First-principles data

orthorhombic Zr₃Co₃ZnHg₂ [Amm2] / MACE-MPA-0 (machine-learned potential) / aggregate shear-wave velocity V_S: 2.083 km/s / Debye temperature from elastic wave velocities: 271.1 K
LaY3Hf2Zr2O14 [C2/m] / SevenNet-0 (machine-learned potential) / aggregate shear-wave velocity V_S: 3.564 km/s / Debye temperature from elastic wave velocities: 494.6 K
Cd4SeSTe2 [I-4] / Stillinger-Weber (force field) / aggregate shear-wave velocity V_S: 2.136 km/s / Debye temperature from elastic wave velocities: 228.2 K
monoclinic Y₂Lu₂As₂SbBi [P2/m] / PET-OMat-S (machine-learned potential) / aggregate shear-wave velocity V_S: 2.209 km/s / Debye temperature from elastic wave velocities: 244.0 K
monoclinic CdHg₄Se₂S₃ [C2] / Stillinger-Weber (force field) / aggregate shear-wave velocity V_S: 1.817 km/s / Debye temperature from elastic wave velocities: 204.0 K
monoclinic Y₄N₂STe₂ [C2/m] / GGA-PBEsol / aggregate shear-wave velocity V_S: 2.507 km/s / Debye temperature from elastic wave velocities: 291.0 K
monoclinic Y₄NiPd₂PtAs₄ [Pm] / MACE-MPA-0 (machine-learned potential) / aggregate shear-wave velocity V_S: 2.289 km/s / Debye temperature from elastic wave velocities: 281.7 K
tetragonal Pd₄CoNi₃Ge₄ [I4̄2m] / SevenNet-l3i5 (machine-learned potential) / aggregate shear-wave velocity V_S: 1.845 km/s / Debye temperature from elastic wave velocities: 259.0 K
triclinic AlGa₃S₂Se₄ [P1] / r2SCAN meta-GGA / aggregate shear-wave velocity V_S: 2.329 km/s / Debye temperature from elastic wave velocities: 265.1 K
monoclinic CsRbAg₆Se₄ [Cm] / PET-OMat-S (machine-learned potential) / aggregate shear-wave velocity V_S: 1.301 km/s / Debye temperature from elastic wave velocities: 145.4 K
orthorhombic Y₃RhAlIn₂Ge₂ [Ama2] / PET-OMAD-S (machine-learned potential) / aggregate shear-wave velocity V_S: 2.677 km/s / Debye temperature from elastic wave velocities: 322.8 K
tetragonal HfZrNb₄Al₈ [P4/mmm] / SevenNet-0 (machine-learned potential) / aggregate shear-wave velocity V_S: 2.074 km/s / Debye temperature from elastic wave velocities: 267.6 K
Mo4CoGaSe5S3 [Cm] / PET-OMat-S (machine-learned potential) / aggregate shear-wave velocity V_S: 2.440 km/s / Debye temperature from elastic wave velocities: 304.1 K
orthorhombic Sr₂Y₂Cu₂SeSTe₄ [Amm2] / PET-OMat-S+D3(BJ) (machine-learned potential) / aggregate shear-wave velocity V_S: 2.318 km/s / Debye temperature from elastic wave velocities: 259.1 K
triclinic Zn₁₂Sb₅As₃O₂₄ [P1] / SevenNet-0+D3(BJ) (machine-learned potential) / aggregate shear-wave velocity V_S: 1.733 km/s / Debye temperature from elastic wave velocities: 228.6 K
tetragonal Fe₄Pt₂Pd₂GaSi₂Ge [I4mm] / SevenNet-0 (machine-learned potential) / aggregate shear-wave velocity V_S: 1.548 km/s / Debye temperature from elastic wave velocities: 221.7 K